Simulation summary

orthorhombic CdAu2 (001) (Cmcm, orthorhombic) / RPBE / oxygen adsorption energy calculated with the RPBE functional: 2.21 eV / adsorption energy of OOH calculated with the RPBE functional: 4.30 eV / ΔE(*O) − ΔE(*OOH) (GGA-RPBE): -2.09 eV
trigonal Pt4NiCo (0001) (P3m1, trigonal), slab: large / RPBE / oxygen adsorption energy calculated with the RPBE functional: 1.77 eV / adsorption energy of OH calculated with the RPBE functional: 1.25 eV / ΔE(*O) − ΔE(*OH) (GGA-RPBE): 0.52 eV
Chevrel-phase Mo3Se4 (10-11) / RPBE / oxygen adsorption energy calculated with the RPBE functional: 0.46 eV / carbon adsorption energy calculated with the RPBE functional: 3.72 eV / difference in energy of adsorption (C minus O) at the GGA-RPBE level: 3.26 eV
rhombohedral Pt2IrCo2 (0001) (R-3m, rhombohedral), slab: large / RPBE / oxygen adsorption energy calculated with the RPBE functional: 2.42 eV
orthorhombic AlAu (011) (Pnma, orthorhombic), slab: large / RPBE / oxygen adsorption energy calculated with the RPBE functional: -0.81 eV
TlCoRhO4 (Pmmn), (010) surface / RPBE (remark: relaxed again to a volume 9% larger than its try's) / oxygen adsorption energy calculated with the RPBE functional: 3.45 eV
cubic Co7Mn (100) (Fm-3m, cubic), slab: large / RPBE / oxygen adsorption energy calculated with the RPBE functional: -0.43 eV
cubic Zn3Ni2Ge (100) (Fd-3m, cubic) / RPBE (remark: relaxed again to a volume 9% larger than its try's) / oxygen adsorption energy calculated with the RPBE functional: 0.21 eV / adsorption energy of CO calculated with the RPBE functional: -1.09 eV / ΔE(*O) − ΔE(*CO) (GGA-RPBE): 1.31 eV
FeCo7 (Fm-3m), (111) surface, slab: large / RPBE / oxygen adsorption energy calculated with the RPBE functional: -0.13 eV
rhombohedral Ni3Co6MoTi2 (0001) (R3m, rhombohedral) / RPBE / oxygen adsorption energy calculated with the RPBE functional: -0.77 eV
trigonal Al2GaAg2C (0001) (P-3m1, trigonal), slab: large / RPBE / oxygen adsorption energy calculated with the RPBE functional: 1.92 eV
tetragonal TaScN (001) (P4/nmm, tetragonal), slab: large / RPBE / oxygen adsorption energy calculated with the RPBE functional: -1.11 eV
tetragonal HgAuMn (001) (P4/nmm, tetragonal), slab: large / RPBE / oxygen adsorption energy calculated with the RPBE functional: 1.10 eV
orthorhombic Co2Tb3Ge3 (010) (Cmcm, orthorhombic) / RPBE / oxygen adsorption energy calculated with the RPBE functional: -1.39 eV / nitrogen adsorption energy calculated with the RPBE functional: -0.41 eV / difference in energy of adsorption (N minus O) at the GGA-RPBE level: 0.99 eV
rhombohedral Nb2Ti3Zn2N4 (0001) (R-3m, rhombohedral) / RPBE / oxygen adsorption energy calculated with the RPBE functional: -0.04 eV / adsorption energy of CO calculated with the RPBE functional: -0.27 eV / ΔE(*O) − ΔE(*CO) (GGA-RPBE): 0.23 eV
MgCo8CdB8 (P21/m), (001) surface / RPBE / oxygen adsorption energy calculated with the RPBE functional: -0.39 eV / carbon adsorption energy calculated with the RPBE functional: 3.10 eV / difference in energy of adsorption (C minus O) at the GGA-RPBE level: 3.49 eV
trigonal In3Au8Pd12Mn (0001) (P3m1, trigonal), slab: large / RPBE / oxygen adsorption energy calculated with the RPBE functional: 2.82 eV / adsorption energy of OOH calculated with the RPBE functional: 4.64 eV / ΔE(*O) − ΔE(*OOH) (GGA-RPBE): -1.82 eV
AgCo2O4 (P2/m), (101) surface / RPBE / oxygen adsorption energy calculated with the RPBE functional: 2.51 eV / chlorine adsorption energy calculated with the RPBE functional: 0.35 eV / difference in energy of adsorption (O minus Cl) at the GGA-RPBE level: 2.16 eV
tetragonal Ni2TbGe2 (103) (I4/mmm, tetragonal) / RPBE / oxygen adsorption energy calculated with the RPBE functional: -0.80 eV / carbon adsorption energy calculated with the RPBE functional: 2.69 eV / difference in energy of adsorption (C minus O) at the GGA-RPBE level: 3.49 eV
hexagonal Sn2Pd6Si (10-10) (P-62m, hexagonal) / RPBE / oxygen adsorption energy calculated with the RPBE functional: 1.40 eV / adsorption energy of CO calculated with the RPBE functional: -0.85 eV / ΔE(*O) − ΔE(*CO) (GGA-RPBE): 2.25 eV
trigonal Ta6InC3Se6 (0001) (P-31m, trigonal) / RPBE / oxygen adsorption energy calculated with the RPBE functional: 2.21 eV
DyNi4Si (Cmmm), (110) surface / RPBE / oxygen adsorption energy calculated with the RPBE functional: -1.95 eV / carbon adsorption energy calculated with the RPBE functional: 1.64 eV / difference in energy of adsorption (C minus O) at the GGA-RPBE level: 3.59 eV
orthorhombic Zr2HfCTe (010) (Cmcm, orthorhombic) / RPBE / oxygen adsorption energy calculated with the RPBE functional: -2.70 eV
CsRh3O6 (P-4), (110) surface / RPBE / oxygen adsorption energy calculated with the RPBE functional: 1.95 eV